DFT results

NbAl3 in I4/mmm, No. 139, D022 structure, in biaxial tension in (001), equal strains in the plane, free along its normal | r2SCAN meta-GGA | lowest phonon frequency (over a small supercell's wavevectors without the translations, negative if imaginary, at 12% biaxial strain): 1.48 THz
a-In-Ga-O (cation ratio In:Ga = 1:2), O atom (bonded to 2 In and 1 Ga; 3.08 Å from the defect) at an O vacancy with one H 3.6 Å away (charge -1; as H on metal; the missing O was bonded to 1 In and 2 Ga; the metals nearest to the vacant site are In at 1.5 Å, Ga at 1.7 Å, In at 2.5 Å, Ga at 3.0 Å and Ga at 3.3 Å) | r2SCAN meta-GGA (remark: such values missed their lab check; a learned potential made the glass; metals trap two of the electrons, and in HSE06 such forms are almost never as stable as charge +1) | quadrupole coupling C_Q of ¹⁷O: 5.69 MHz | field-gradient asymmetry η: 0.34
the aqueous cleavage of the Nb-O bond of NbO(OH)2-ONbO(OH)2 (a cluster model of Nb2O5) by F⁻, 3 further explicit waters, etchant at 1 mol/L, a path on which the metal first binds the new group | LC-ωPBE-D3(BJ)/SMD//B3LYP-D4 (remark: this method missed its lab check; includes the metal's uptake of water; the metal may hold too few waters; forms with a further bridge, which can be much lower, were left out) | Gibbs energy of the reactant complex relative to the separated reactants (25 °C): -14.2 kJ/mol | Gibbs energy of the first transition state relative to the separated reactants (Nb-F forms, 25 °C): -5.8 kJ/mol | Gibbs energy of the intermediate relative to the separated reactants (with the bond whole and a new group other than water on the metal, 25 °C): -50.9 kJ/mol | Gibbs energy of the product complex relative to the separated reactants (25 °C): -20.0 kJ/mol
cubic InP in F-43m, No. 216, S_P–Mg_In, charge 0, atom: S with 1 Mg at 2.53 Å and 3 In at 2.62 Å, part of the defect | r2SCAN ΔSCF (remark: such values missed their lab check, which had only other elements; one k-point can split like atoms by about 0.3 eV) | core-level S 2p binding-energy shift (relative to S on P's site at charge +1): -0.32 eV | initial-state part of the S 2p shift (relative to S on P's site at charge +1): -0.46 eV | final-state (screening) part of the S 2p shift (relative to S on P's site at charge +1): 0.14 eV
reaction Mo(CH2CHCH2)Cp(CO)2* → MoCp(CO)2* + CH2CHCH2* on Mo(321) | harmonic transition-state theory on r2SCAN+rVV10//rev-vdW-DF2 (remark: the same calculation in rev-vdW-DF2 missed its lab check on barriers; DFT didn't follow the whole path) | log10 of the backward rate constant in s⁻¹ (300 °C, per site at unit coverages): -3.4
splitting of Hf(HCl)NCl3* into HfNCl3* + HCl* on the mixed hafnium/nitrogen-terminated HfN(100) surface | harmonic transition-state theory on r2SCAN+rVV10//rev-vdW-DF2 (remark: the same calculation in rev-vdW-DF2 missed its lab check on barriers; freeing the products takes more than this barrier; only an estimate, as no saddle converged; a reactant or product has no intact minimum) | log10 of the forward rate constant in s⁻¹ (200 °C): 8.5 | log10 of the forward rate constant in s⁻¹ (300 °C): 9.2 | log10 of the forward rate constant in s⁻¹ (400 °C): 9.7
bixbyite In2O3 in Ia-3, Tc on In's site, charge +3, spin 1/2, on the In site with 6 O at a mean 2.19 Å, about C2 symmetry, nucleus: In with 5 O at 2.08 to 2.20 Å, 3.48 Å from the atom with the most spin, mean of 2 alike | r2SCAN on HSE06 geometries | net spin on the atom (in its Voronoi cell): 0.001 electrons
the aqueous cleavage of the Ti-O bond of TiF3-OTi(OH)3 (a cluster model of TiO2) by acid hydrolysis with H3O⁺, 3 further explicit waters, etchant at 1 mol/L, hydrolysis | ωB97M-V/SMD//B3LYP-D4 (remark: this method missed its lab check; the metal has fewer neighbors than in many solids, so may react far more easily than its film; the metal may hold too few waters; ωB97M-V's barriers on metals are below measured ones; forms with a further bridge, which can be much lower, were left out) | Gibbs energy barrier at 25 °C (largest rise from the reactants or any minimum reached first): 53.2 kJ/mol | log10 of the Eyring rate per bond in s⁻¹ (25 °C, 1 mol/L of etchant): 3.5
uncoated NiAl(110) substrate, ordered monolayer of the thiol C8H18S (R-SH → RS* + ½ H2, R = octyl), 3.46 molecules per nm², 2 per cell | rev-vdW-DF2 (remark: this kind of calculation missed its lab check; such tilts were far too large) | mean tilt of the tails from the surface normal: 56.5 degrees
O_i near the Al2O3/In0.5Ga0.5As(001) interface with As termination, 0.2 Å into the In0.5Ga0.5As from interface 1, the upper As-terminated (001) face of In0.5Ga0.5As against Al2O3, bonded to 1 Al + 1 As at charge +2, bonded to 1 Al + 1 As at charge 0 | HSE06 hybrid DFT (remark: one site in one model; shallow levels aren't counted; includes a wider rearrangement of the stack) | stable charge across the gap of In0.5Ga0.5As: 0.00 e
*CHCHO + *O → *CHCO + *OH on Rh(100) | RPBE//rev-vdW-DF2 (remark: not checked against measurements) | reaction energy (each species adsorbed separately): -0.44 eV
a 2-atom Bi cluster on θ-TaN(0001), with a full layer of NH in the places of the next N, lowest form found, unreacted with the surface | RPBE (remark: the same calculation in r2SCAN+rVV10 missed its lab check; an idealized termination) | binding energy per atom against free atoms (positive if bound): 1.25 eV
Si3H8* → SiH3SiH2SiH2* + H* reaction on dmap-precovered (1.9 dmap/nm²) NiSi(111) with Ni/Si termination, 1.54 nm² cell, dmap: 1-dimethylamino-2-propoxide | optB88-vdW//rev-vdW-DF2 (remark: not checked against measurements; an adsorbed state may be short-lived; it may split as it lands; the layer rearranges into a lower form than its reference; the layer has a lower arrangement that the search missed) | reaction energy (each species adsorbed separately): -1.08 eV
monoclinic ZrO2 in P2_1/c, No. 14, V_O–Ga_Zr, charge 0, spin 1/2, on the O site with 3 Zr at a mean 2.09 Å, about C1 symmetry, nucleus: Zr with 6 O at 2.04 to 2.28 Å, 3.48 Å from the atom with the most spin | r2SCAN on HSE06 geometries (remark: not checked against measurements; this charge is never the stable one) | quadrupole coupling eQVzz/h of ⁹¹Zr: -52.9 MHz
O monovacancy close to the am-SiO2/beta-Ga2O3(-201) heterointerface, 1.7 Å into the β-Ga2O3 from interface 1, at a site bonded to 3 Ga | TASK (remark: one site in one model; a nearby site is lower; a lower state of another sort isn't counted; not converged with the cell's size; the same calculation in HSE06 missed its lab check) | transition level above valence band of β-Ga2O3 (+2/0): 2.41 eV
amorphous In-Ga-Zn oxide (In:Ga:Zn = 1:4:1), O atom (bonded to 1 In, 2 Ga and 1 Zn; to 2 Ga and 1 Zn without the defect; 3.25 Å from the defect) at interstitial H (charge +1; as a hydroxyl; nearest metals Ga at 2.4 Å, Zn at 2.5 Å, Ga at 3.1 Å, Ga at 3.2 Å and Ga at 3.3 Å) | r2SCAN meta-GGA (remark: not checked against measurements; a learned potential made the glass; includes a lasting rearrangement of the glass; without the cell's charged background, about 0.2 eV higher per unit of positive charge; with the core hole its sign may differ) | initial-state O 1s binding-energy shift (relative to its element's mean in the defect-free film): 0.31 eV | initial-state O 1s binding-energy shift (relative to the same atom without the defect): 0.27 eV
α-cristobalite SiO2(101) with 4.9 single silanols per nm², band of the Si-O stretch of OH bonded to Si (mixed with the motion of the slab's own bonds; the lower in wavenumber of 2 such; one mode per cell) at the reacting site before the step O-HfI3* + H2O → O-HfI2(OH)* + HI (earlier: HfI4 binds at O-H and loses I as HI), 1.6 nm² cell | r2SCAN+rVV10 (remark: not checked against measurements) | infrared intensity (per cell, field normal to the surface): 18 km/mol
a-In-Ga-O (cation ratio In:Ga = 1:1), In atom (bonded to 5 O; to 6 O without the defect; 2.63 Å from the defect) at an O vacancy (charge 0; the missing O was bonded to 3 In and 1 Ga; nearest metals Ga at 1.6 Å, In at 2.1 Å, In at 2.6 Å, In at 2.6 Å and Ga at 3.6 Å) | r2SCAN meta-GGA (remark: such values missed their lab check, which had only other elements; a learned potential made the glass) | quadrupole coupling C_Q of ¹¹⁵In: -469 MHz | field-gradient asymmetry η: 0.43
reaction Sn(CH3)(OH)2-OSn(OH)2CH3 + HF (aqueous Sn–O cleavage, tin-oxo resist cluster model), 3 further explicit waters, etchant at 1 mol/L, a path on which the metal first binds the new group | ωB97M-V/SMD//B3LYP-D4 (remark: this method missed its lab check; includes the metal's uptake of water; the metal may hold too few waters; forms with a further bridge, which can be much lower, were left out) | electronic energy of the reactant complex relative to the separated reactants: -86.5 kJ/mol | electronic energy of the intermediate relative to the separated reactants (with the bond whole and a new group other than water on the metal): -118.6 kJ/mol | electronic energy of the second transition state relative to the separated reactants (Sn-O breaks): -96.5 kJ/mol
F migration (inward) at ScSi(010) (Sc termination), axes c < a < b, the most weakly bound atom of an adsorbed layer of 10.3 F atoms/nm² (6 per cell), with the others left on the surface, from its most stable site on the surface to that up to 2.15 Å deep | rev-vdW-DF2 (remark: not checked against measurements; the saddle leads to a state with another adatom moved) | overall barrier (without zero-point energy): 1.31 eV
4H-SiC, N_C–C_Si, in its lowest form at each charge | HSE06 hybrid DFT (remark: not checked against measurements) | relaxation volume (charge -1, Fermi level at the valence band top): -7.1 Å³ | relaxation volume (charge -1, Fermi level at the conduction band bottom): -7.5 Å³ | slope of the formation energy with tensile biaxial strain in the (001) plane (charge -1, Fermi level at the valence band top): 139 meV/% | slope of the formation energy with tensile strain under uniaxial stress along [100] (charge -1, Fermi level at the valence band top, minimum over orientations): -9 meV/% | slope of the formation energy with tensile strain under uniaxial stress along [100] (charge -1, Fermi level at the valence band top, maximum over orientations): 183 meV/%
amorphous Na2Si2O5, one He atom, at one cell's bottleneck, in a ring of 2 Na, 5 Si and 7 O atoms, centred 1.22 Å from the nearest atom of the undisturbed glass, closest contact He to O 2.36 Å | PBE0-D3(BJ) on r2SCAN+rVV10 geometries (remark: not checked against measurements; a learned potential made the glass; bonds of the glass change) | barrier to permeation (highest point of the easiest path through the glass, relative to the free gas): 0.34 eV | barrier to diffusion (highest point of the easiest path through the glass, relative to the lowest site): 0.36 eV
Si(111), with one Cl on each top Si atom, etch step H(g) → H (on the site's own Si), with the surface's Si-Si (the named bond) parted (the first reaction of H• near the Si-Si back bond of (*Si)2SiCl2; once the site has reacted with 1 Cl2), 1.15 nm² cell | transition-state theory on r2SCAN+rVV10 (remark: this method missed its lab check on barriers; an adsorbed atom starts beneath the surface; another bond may react more easily; includes the strain of a crowded layer; semilocal DFT tends to lower or remove radicals' barriers) | log10 of the rate of crossing the barrier in s⁻¹ (from the gas at 1 Torr, per free site, 25 °C): 3.7 | log10 of the rate of crossing the barrier in s⁻¹ (from the gas at 1 Torr, per free site, 250 °C): 4.4 | log10 of the rate of crossing the barrier in s⁻¹ (from the gas at 1 Torr, per free site, 600 °C): 4.8
second intermediate of Si–N bond hydrolysis assisted by H3PO4 in SiF3–NHCH3 (SiCN cluster model) in aqueous solution, 3 further explicit waters, etchant at 1 mol/L, associative path; at this point: adduct | ωB97M-V/SMD//B3LYP-D4 | Si-N Wiberg bond order (bond to the leaving group): 0.47 | intrinsic atomic orbital charge on the central Si: 2.02 e | intrinsic atomic orbital charge on the leaving N: -0.64 e | Si-O Wiberg bond order (new bond): 0.64